Computed values

Cs3Na6SbAs2O12 (space group I222) / hybrid DFT (HSE06) / formation enthalpy: -1.7 eV/atom
InB2N3 (space group P63/m) / rVV10 / formation enthalpy: -0.6 eV/atom